Simulation summary

HSE06 predicts that TiSi₃₉C₄₀ (Cm, No. 8) has an atomic volume of 10 A^3/atom.
phonons alone in r2SCAN, at 300 K predicts that Sc₅Si₂S₃ (Pmmn, No. 59) has an electron mean free path λ at 300 K (r2SCAN, with any SOC correction) of 3.9 nm and a resistivity due to electron-phonon scattering at 300 K of 51.94 μΩ-cm.
r2SCAN+U predicts that FeMoO3 (C2/m) has a largest atom-resolved magnetic moment of 3.71 μ_B, a μ0M of 0.38 T and a magnetic energy difference ΔE = E_other − EFM (lowest-energy other order) of -223 meV per magnetic atom.
a calculation of effective masses (r2SCAN on HSE06's structure, without spin-orbit coupling) predicts that Li2GaGeO3N (Pmn21) has an energy separation to the next band at the valence band maximum of 0.17 eV.
r2SCAN predicts that Zr3NiAl2N (Fd-3m) has a G-modulus of 115 GPa and a Young modulus of 278 GPa.
optB86b-vdW predicts that AuBi₂ (I4/mmm, No. 139) has a total magnetic moment per atom of 0.0 Bohr magnetons per atom.
Boltzmann equation in r2SCAN+U gives Cu₂NiSiO₄ (P2/m, No. 10) (temperature: 300) (remark: without scattering by spins) an average κ_lat (r2SCAN+U, 300 K) of 25.5 W/mK, a lattice thermal conductivity along the least conductive direction at 300 K (BTE, r2SCAN+U) of 18.18 W/mK and a lattice thermal conductivity anisotropy κ_max/κ_min at 300 K (r2SCAN+U, BTE) of 1.95.
r2SCAN+rVV10 gives the (0001) surface of LiBeP (R3m) a surface energy of 0.7 J m-2.
HSE06 gives K2Hf3O6(O2) (Cmcm) a high-frequency dielectric constant ε∞ of 2.81, a lowest Γ-point optical vibrational wavenumber of 30 cm-1 and a maximum zone-center phonon frequency with LO-TO splitting of 955 cm-1.
r2SCAN predicts that half-Heusler TiCoAs has a crystallographic density Dx of 7.00 g/cm³, a ΔE vs. competing phases of -153 meV per atom and a cohesive energy of 4.95 eV/atom.
r2SCAN gives the (10-15) surface of Zr7B2N6 (P-3m1) a WF of 2.5 eV.
r2SCAN's bands fitted to HSE06's (with spin-orbit coupling) predicts that Ca6CBi2 (Fm-3m) (temperature: 900, bands: hse06, carriers: holes, doping: 19) has a bandgap of the input band structure (HSE06 with SOC) of 0.76 eV.
r2SCAN predicts that a (101̄1) slab of Cu₄Hg₂Zn (R3̄, No. 148) has a surface energy of 0.9 J m-2.
r2SCAN+U predicts that VSiO(PO₄)₂ (P4/ncc, No. 130) has a B0 of 36 GPa.
BSE on r2SCAN predicts that Ta₂O₅ (C2, No. 5) has a X-ray linear dichroism (XLD) at the oxygen K edge of 1.69 Mb and a BSE core-exciton binding energy of the first O K-edge peak of 0.6 eV.
r2SCAN+rVV10 gives Ti₅SnTe₂ (I4/mcm, No. 140) an E_form of -0.5 eV/atom.